* ScZr$_5$Ru$_6$ (No. 65): r2SCAN interband imaginary permittivity ε″ at 3 eV 20, interband imaginary permittivity ε″ at 5 eV 14
* CsCuRhBr6 (C2): r²SCAN+rVV10 density of states effective mass for electrons 5.6 m₀, effective density of states in the conduction band at 300 K 3.3e+20 cm^-3, spacing of the two lowest conduction bands in the spin channel of the CBM 1.25 eV, E$_{CBM}$(opposite spin) − E$_{CBM}$ 1.30 eV, hole effective mass m$_h$* 14 m₀, hole DOS effective mass 8.3 m₀
* C$_6$H$_7$N$_3$O (No. 15): r²SCAN+rVV10 mean Bader basin volume V$_{Bader}$ of C 9.1 Å3, mean Bader basin volume V$_{Bader}$ of H 4.6 Å3, mean Bader basin volume V$_{Bader}$ of O 16.8 Å3, mean Bader basin volume V$_{Bader}$ of N 14.5 Å3
* CaPdPt$_2$ (No. 166): r2SCAN electronic density of states N(E$_F$) with SO coupling 0.59 per eV per atom
* Rb$_2$NiBr$_5$ (No. 107): r²SCAN+U+rVV10 theoretical VBM–CBM gap 0.30 eV
* triclinic tungsten trioxide: r2SCAN Pugh's ratio B/G 0.98, longitudinal acoustic velocity 3.72 km s⁻¹, transverse sound velocity 2.45 km s⁻¹, average acoustic velocity 2.68 km s⁻¹, Debye temperature 337 K, minimum lattice thermal conductivity 0.85 W m-1 K-1; vs experimental value: WO3 (phase not stated): Debye temperature = 380 K (1 to 55 K, calorimetric, heat capacity)
* La$_2$RuPdN (No. 123), 99Ru Mössbauer effect: r2SCAN δ(Ru) relative to metallic Ru 0.04 mm/s, Ru Mössbauer quadrupole coupling constant e²qQ -1.64 mm/s, electric field gradient (EFG) V$_{zz}$ at ruthenium nuclei -21.1 ×10²¹ V/m², EFG asymmetry parameter η at the Ru site 0.00
* KMoCl$_6$ (No. 15): r²SCAN+U+rVV10 magnetization M 0.00 μB per atom
* CoPdPtAu (P4mm): r2SCAN magnetization M 0.00 μB per atom
* SmErS$_2$Br$_2$ (No. 25): r²SCAN+rVV10 shifted to the HSE06 gap refractive index along the a axis at 589 nm 2.23, refractive index along the b axis at 589 nm 2.28, refractive index at 589 nm for light polarized along c 2.13
* Ag3Te2Cl (P-1): r²SCAN+rVV10 electron occupation of the 4d subshell per silver atom 9.9, occupied Ag 4d band center relative to the valence band maximum -4.14 eV, electron occupation of the 5s subshell per tellurium atom 1.8, occupied Te 5s band center relative to the valence band maximum -11.67 eV, electron occupation of the 5p subshell per tellurium atom 4.4, occupied Te 5p band center relative to the valence band maximum -3.18 eV
* CuMn5(PO4)4 (P21): HSE06 theoretical VBM–CBM gap 2.06 eV